Simulation summary

formula, space group, system, theory, remark, result
clean (110)-oriented NiAl surface, -, "Si atom (in Cl5Si2; bonded to 3 Cl and Si) of reacted Si2Cl6 (split into Cl5Si2 (on Ni) and Cl (on Al and Ni)), surface concentration Γ = 1.08 nm⁻²", RPBE ΔSCF on r²SCAN+rVV10 geometries, not checked against measurements; other products may be lower, Si 2p3/2 core-level shift relative to Si bonded to 3 Cl and one Si in gas-phase Si2Cl6 after adding the work function of the adsorbate-free surface -2.24 eV
cubic Al3Li, "Pm-3m, #221", V_Li defect, DFT (PBEsol), the same calculation in r2SCAN missed its lab check on diffusion in compounds; a lower path may exist, "diffusion barrier 1.18 eV; activation enthalpy of diffusion, ΔHf + ΔHm, at stoichiometry and 300 °C 1.84 eV"
amorphous Ga2O3, -, "O atom (bonded to 3 Ga; 2.55 Å from the defect) at interstitial H (charge +1; as a hydroxyl; nearest metals Ga at 2.4 Å, Ga at 2.5 Å, Ga at 2.6 Å, Ga at 2.6 Å and Ga at 2.7 Å)", DFT (r2SCAN), such values missed their lab check; a learned potential made the glass, NQCC C_Q for ¹⁷O 6.87 MHz; EFG asymmetry parameter η 0.15
adsorbed Ti(HBr)(NH2)Br on N/Ti-terminated TiN(100), -, -, r²SCAN+rVV10//rev-vdW-DF2, "the same calculation in rev-vdW-DF2 missed its lab check; some starts fell apart, so it may be short-lived", "ΔEf [Ti(s), HBr(g), NH3(g), H2(g) reference] -3.70 eV"
α-quartz silica, -, "C_Si-P_Si associate, charge 0, spin 1/2, about C1 symmetry, nucleus: Si with 4 O at 1.61 to 1.63 Å, 2.7 Å from the atom with the most spin", DD-PBE0 on HSE06 geometries, this charge is never the stable one; the isotropic part lacks core polarization, isotropic part of the ²⁹Si hyperfine tensor -3.55 MHz; anisotropic ²⁹Si hyperfine constant b (A∥ = a + 2b) -1.36 MHz
reaction Rh(acac)(cod)* → Rh(CH3C(O)CHC(CH2)O)(cod)* + H* on Rh(111) precovered with 5.7 NH per nm², -, "1.57 nm² cell, acac: acetylacetonate, cod: 1,5-cyclooctadiene", harmonic transition-state theory on optB88-vdW//rev-vdW-DF2, "the same calculation in rev-vdW-DF2 missed its lab check on clean surfaces' barriers; may be too fast, as any rise to the separated fragments isn't counted", "log10(k1/s⁻¹), forward step, T = 200 °C -4.7; log10(k1/s⁻¹), forward step, T = 300 °C -2.0; log10(k1/s⁻¹), forward step, T = 400 °C -0.1"
β-Si3N4(0001) with NH2 and NH coverages of 6.0 and 6.0 nm⁻², -, "band of the rock of NH2 bonded to Si (the lower in wavenumber of 2 such; 2 modes per cell) at the reacting site after the step N-H* + MoF6 → N-MoF5* + HF, simulation cell of 1.5 nm²", DFT (PBEsol), "such values missed their lab check in r2SCAN+rVV10; the product may have lower forms; less sure, as it couples to atoms that were held", ω_harm (intensity-weighted mean) 799 cm⁻¹
"MoF6 adsorbed on hydroxylated anatase TiO2(001), with 4.7 terminal OH per nm²", -, "coverage 0.78 per nm², intact", HSE06-D3//r²SCAN+rVV10, "not checked against measurements; the real surface's reconstruction is left out; at best metastable, as a reacted form is lower in r2SCAN+rVV10", Ead (negative values indicate attraction to the surface) -1.12 eV
surface reaction SiClF3_ads → SiF3_ads + Cl_ads on tetragonal MoSi2(110) terminated by both Mo and Si atoms, -, -, RPBE//rev-vdW-DF2, not checked against measurements, "reaction energy E_rxn, non-interacting separate adsorbates -1.14 eV"
amorphous Ga-Zn oxide (Ga:Zn = 1:5), -, "O atom (bonded to 4 Zn; 3.05 Å from the defect) at an O vacancy (charge 0; the missing O was bonded to 4 Zn; nearest metals Zn at 1.6 Å, Zn at 1.7 Å, Zn at 1.7 Å, Zn at 1.9 Å and Zn at 3.7 Å)", LAK on r²SCAN geometries, such values missed their lab check; a learned potential made the glass, NQCC C_Q for ¹⁷O -1.82 MHz
a-InGaZnO (In:Ga:Zn = 2:2:1), -, "O atom (bonded to 2 In and 1 Ga at 1.83 to 2.12 Å), quenched sample no. 3, free of defects", r²SCAN with semicore states, such values missed their lab check; a learned potential made the glass, NQCC C_Q for ¹⁷O 3.99 MHz
monoclinic hafnium oxide, -, "P_O defect, on O bonded to 4 Hf at 2.20 Å on average, magnetization 1 μB per cell at charge +4 and 0 μB per cell at charge +3", DFT (r2SCAN), "it has rearranged away from the named sites; one charge is never the lowest (negative U); such barriers missed their lab check, and real ones can be far lower", "classical barrier to electron trapping by the defect in charge state +4, from configuration-coordinate curves 2.13 eV; Eb (Marcus), electron capture, q = +4 2.02 eV"